Computed values

When CdHfZn (I4mm, No. 107) is calculated with hybrid DFT (HSE06) (remark: without LO-TO splitting), the top zone-centre optical mode is 170 cm-1.
When Mg₂SSe (R-3m, No. 166) is calculated with PET-OMAD-S (machine-learned potential), the mean atomic volume is 18.8 Å3/atom.
We ran LAK on ScBN2 (R3m) and found that its directionally averaged hole effective mass (harmonic mean) is 0.646 m_e.
When Ca₂AuBi (Fm-3m, No. 225) is calculated with DFT (r2SCAN), the enthalpy of formation is -0.93 eV per atom.
We ran r2SCAN-L on Cr3Ir (Pm-3n) and found that its enthalpy of formation is 0.02 eV per atom.
When ZnMg3SeTeS2 (Pmm2) is calculated with r2SCAN+D4, the conduction-band effective mass is 0.25 m_e.
When wurtzite BP (uniaxial [0001] strain of -0.8%) is calculated with CAM-B3LYP, the calculated bandgap energy is 4.72 eV. In the lab, unstrained BP (F-43m) shows a band gap of 2.0 eV (298 K).
We ran DFT-PBEsol on Hf3ZrTi2Au3Cu3 (Cmm2) (remark: doubtful: it relaxed to a cell whose proportions differ from the given one's by over 8%) and found that its enthalpy of formation is -0.34 eV per atom.
When ZnSiO3 (C2/m) is calculated with DFT-PBEsol, the Debye temperature from elastic wave velocities is 568.0 K.
When Ba₄Cd₂BiAsSb₂ (Pm, No. 6) is calculated with hybrid DFT (HSE06), the mean atomic volume is 37.0 Å3/atom.
When Fe₂Co₂Al (R-3m, No. 166) is calculated with PET-OMat-S (machine-learned potential), the enthalpy of formation is -0.24 eV per atom.
We ran DFT (r2SCAN) on Pt3RhCu2Al6 (I4mm) (+2% biaxial strain in the (001) plane, other dimensions held) (remark: without LO-TO splitting) and found that its top zone-centre optical mode is 329 cm-1.
We ran HSE12s on NaBiF₄ (I4₁/amd, No. 141) and found that its elastic stiffness constant C33 is 145.5 GPa, its elastic stiffness constant C44 is 25.59 GPa, its ν (Hill average) is 0.328, its longitudinal acoustic velocity (polycrystalline average) is 4.065 km s⁻¹, its transverse wave speed c_T in a polycrystalline solid is 2.055 km s⁻¹ and its Debye temperature from elastic wave velocities is 283.2 K.
When ZrTiSi (I4/mmm, No. 139) is calculated with r2SCAN+SOC, the density of electronic states g(E) within roughly 0.2 eV on either side of the Fermi level is 0.905 states/eV per atom.
When Ir₄P₄Te₃S (R3, No. 146) is calculated with DFT-PBEsol, the enthalpy of formation is -0.56 eV per atom.
We ran DFT (r2SCAN) on Y₃PdGa₂ (P4/mmm, No. 123) and found that its density of electronic states g(E) within roughly 0.2 eV on either side of the Fermi level is 0.429 states/eV per atom.